Formula & Symmetry & System & Method & Remark & Result \\
\hline
bare Si0.5Ge0.5(100) surface, buckled-dimer p(2×2) phase & - & etch step (*GeI)(*Si)2SiI → (*Si)2SiI2 + *Ge (I moving from its neighbour; once the site has reacted with 1 I2), 1.22 nm² slab model & r2SCAN+rVV10 & not checked against measurements; one random arrangement of the alloy; other bonds change too & reaction energy (to the product, at the best site found) 2.83 eV \\
monoclinic HfO2 & P21/c & Si on Hf's site next to W on Hf's site, net spin 2 μB at charge 0 and 1 μB at charge -1, in a metastable form at charge -1 & HSE06 & such barriers missed their lab check, and real ones can be far lower & classical barrier for electron capture at charge state 0 (configuration-coordinate diagram) 0.01 eV; electron capture barrier from Marcus theory (initial charge state 0) 0.02 eV \\
monoclinic-phase HfO2(001) capacitor with Ti3AlC(001) electrodes & - & added Si atom (bonded to 4 O at 1.63 to 1.67 Å; 2.9 Å into the monoclinic HfO2(001) from the electrode's outer plane) at Si on Hf's site (2.9 Å into the monoclinic HfO2(001) from the electrode's outer plane) in a stack & PBEsol ΔSCF on r2SCAN geometries & atoms' shifts narrowly missed their lab check; one small model of the interface; the stack's own moments are left out; the oxide's binding energies are probably too high & Si 2p XPS peak position in binding energy (EF = 0, calibrated to one measured peak) 103.34 eV \\
reaction RuCp2* → Ru(Cp)* + (Cp)* on Ru(0001) precovered with 10.1 O per nm² & - & lateral cell area: 1.59 nm² & harmonic transition-state theory on RPBE//rev-vdW-DF2 & DFT didn't follow the whole path; may be too fast, as any rise to the separated fragments isn't counted; the reactant is unbound in this method, so this means little & log10 of the forward rate constant in s⁻¹ at 200 °C -11.6; log10 of the forward rate constant in s⁻¹ at 300 °C -7.2; log10 of the forward rate constant in s⁻¹ at 400 °C -4.1 \\
KTaO3 & Pm-3m & cubic perovskite structure, in shear on (001) along [110], other stresses relaxed & RPBE & the same calculation in r2SCAN missed its lab check; in r2SCAN an instability sets in before the peak & τ_ideal (true shear stress, first peak) 33.9 GPa \\
gas-phase abstraction Rh(Me-amd)(CO)2 + Br → Rh(CH3NC(CH2)NCH3)(CO)2 + HBr & - & Me-amd: N,N'-dimethylacetamidinate & ωB97M-V//ωB97X-D3(BJ) & - & Eckart-barrier tunneling enhancement factor at the highest saddle point at 100 °C 1.1; Eckart-barrier tunneling enhancement factor at the highest saddle point at 200 °C 1.1; Eckart-barrier tunneling enhancement factor at the highest saddle point at 300 °C 1.1; Eckart-barrier tunneling enhancement factor at the highest saddle point at 400 °C 1 \\
CoSi & P213 & free-standing 1.1 nm thick (100) film, 20 atomic layers, both faces Co/Si-terminated and cut 0.87 Å above the next Co/Si layer, with 5.2 Cl atoms/nm² adsorbed in an ordered layer on the top face & PBEsol on rescaled r2SCAN geometries & this method missed its lab check on elements' work functions & average work function of the top and bottom surfaces 4.98 eV \\
bare hexagonal La2O3(0001) & - & C atom (bonded to 3 H and O) of intact adsorbed MeOH, coverage 0.83 per nm² & HSE06 ΔSCF on r2SCAN+rVV10 geometries & its lab check passed, but had no case like this; at best metastable, as a reacted form is lower; a little less sure, as it converged slowly & binding energy Eb of the carbon 1s level with respect to the vacuum level of the surface without adsorbates (calibrated to one measured line) 291.20 eV \\